Compound  Space group  Case  Functional  Result
monoclinic CsAlS₂  C2/c  -  SevenNet-l3i5 (machine-learned potential)  lowest q = 0 optical phonon frequency ν_opt (minus sign if imaginary) 24.54 cm^-1
tetragonal Mn₂AlZn  P4/mmm  -  GGA-PBEsol  lowest q = 0 optical phonon frequency ν_opt (minus sign if imaginary) 188.5 cm^-1
orthorhombic HgBr₂  Cmc2₁  at 4.5 gigapascals  optB88-vdW  lowest q = 0 optical phonon frequency ν_opt (minus sign if imaginary) 33.83 cm^-1
trigonal ordered SnTe₀.₂₅S₁.₇₅  P3m1  -  r²SCAN+D3(BJ)  lowest q = 0 optical phonon frequency ν_opt (minus sign if imaginary) 69.88 cm^-1
tetragonal Zn₅Cu  P4/mmm  -  MACE-MPA-0 (machine-learned potential)  lowest q = 0 optical phonon frequency ν_opt (minus sign if imaginary) 45.35 cm^-1
CaIn4As2  C2/m  -  PET-OMat-S (machine-learned potential)  lowest q = 0 optical phonon frequency ν_opt (minus sign if imaginary) 33.63 cm^-1
tetragonal Zr₂CoPtCu₂In₂  P4̄m2  -  GGA-PBEsol  lowest q = 0 optical phonon frequency ν_opt (minus sign if imaginary) 49.38 cm^-1
triclinic C₁₀H₇Sb₃  P1̄  -  rVV10  lowest q = 0 optical phonon frequency ν_opt (minus sign if imaginary) 22.31 cm^-1
Sr4GeSeBr2  P2/m  -  GGA-PBEsol  lowest q = 0 optical phonon frequency ν_opt (minus sign if imaginary) 51.00 cm^-1; reflectance R at λ = 589 nm 27.54 %; real part of the complex refractive index at 589 nm 2.696; extinction coefficient k at 589 nm 1.106; real part of the complex refractive index at 193 nm 1.929; extinction coefficient k at 193 nm 1.184
Ag2UO4  I4/mmm  -  SevenNet-0 (machine-learned potential)  lowest q = 0 optical phonon frequency ν_opt (minus sign if imaginary) -30.44 cm^-1
tetragonal Nb₅Ni₂  I4/mmm  -  GGA-PBEsol  lowest q = 0 optical phonon frequency ν_opt (minus sign if imaginary) 71.27 cm^-1
hexagonal K₃Bi  P6₃/mmc  at 2 gigapascals  r²SCAN  lowest q = 0 optical phonon frequency ν_opt (minus sign if imaginary) 32.70 cm^-1